Computed values

crystal, symmetry, case, method, result, observed
Sc2Ni2Sn, "P4/mbm, tetragonal", compare: mixture, BEEF-vdW, BEEF-vdW formation energy -0.606 eV atom⁻¹; BEEF-vdW ensemble standard deviation of the formation energy 0.067 eV atom⁻¹; uncertainty in the energy above the competing-phase mixture 39 meV per atom; ensemble fraction with E < E(competing-phase mixture) 81 %, -
ZnWO3(TeO3), P3, -, r2SCAN, shear modulus of elasticity 32.3 GPa; Young's modulus (Y) 80 GPa, -
LiMn2AsS, "P4/nmm, tetragonal", -, r2SCAN, volume 19.1 Å³/atom, -
Ag3AsSe3, "R3c, rhombohedral", -, G0W0@r2SCAN, minimum direct G0W0 band gap (r2SCAN starting point) 1.88 eV; direct QP gap minus fundamental QP gap (G_0W_0 from r2SCAN) 0.46 eV, -
Na2CuFeF6, "Fm-3m, cubic", -, r2SCAN+U, total magnetic moment per atom 0.00 μB per atom, -
Na3Cu8Se8, "R-3m, rhombohedral", -, r2SCAN+rVV10, total magnetic moment per atom 0.00 μB per atom, -
CaFe2O4, "P2_1/m, monoclinic", -, r2SCAN+U+rVV10, calculated density 4.23 g/cm^3, CaFe2O4 (Pnma): density 4.81 g/cm³
pyrochlore Lu2Ti2O7, "Fd-3m, cubic", -, HSE06, calculated Eg^dir 4.47 eV; calculated density 7.42 g/cm^3; formation energy with respect to competing phases 21 meV per atom, density 7290 kg/m³
Na2ErInTe4, "R-3m, rhombohedral", -, optB86b-vdW, E_f -0.93 eV atom⁻¹, -
BaFe2O4, "Pc, monoclinic", -, r2SCAN+U, maximum local moment m_max 3.69 Bohr magnetons; magnetization 0.00 T; energy gain of the FM state over the most stable alternative spin configuration -321 meV per magnetic atom, BaFe2O4 (Cmc21): ordered moment 4.58 μB (for Fe)
CaTl2Pb2, "Cmmm, orthorhombic", -, r2SCAN+rVV10, calculated electronic band gap 0.00 eV, -
CaLa2C, "R-3m, rhombohedral", -, PBE, volume 31.1 Å³/atom, -
AsIO6, R-3, -, HSE06, calculated Eg^dir 2.91 eV, -
Mn3CoSb2Te2, P2/m, -, r2SCAN+rVV10, volume 21.1 Å³/atom, -
Zr2AgH2, "I4/mmm, tetragonal", -, rev-vdW-DF2, calculated electronic band gap 0.00 eV, -
CoVO4, "I-4, tetragonal", -, r2SCAN+U, volume 19.7 Å³/atom, -